transition-state theory on HSE06-D3(BJ)//r2SCAN+rVV10 run on Si(100)(2×1)-F, one F atop each dimer atom, etch step (*Ge)2(*GeF)SiF + HF(g) → (*Ge)2SiF2 + *GeHF (HF breaking the Si-Ge dimer bond; Ge in place of three of the site's Si neighbours), 1.18 nm² surface cell (remark: r2SCAN+rVV10 missed its lab check on barriers) finished: common logarithm of the reaction frequency per free site in s⁻¹ at 25 °C, gas supplied at 1 Torr = -14.8, common logarithm of the reaction frequency per free site in s⁻¹ at 250 °C, gas supplied at 1 Torr = -7.1, common logarithm of the reaction frequency per free site in s⁻¹ at 600 °C, gas supplied at 1 Torr = -3.0, log10 of the unimolecular rate constant in s⁻¹ at 25 °C, adsorbed state to transition state = -10.0, log10 of the unimolecular rate constant in s⁻¹ at 250 °C, adsorbed state to transition state = -0.1, log10 of the unimolecular rate constant in s⁻¹ at 600 °C, adsorbed state to transition state = 5.1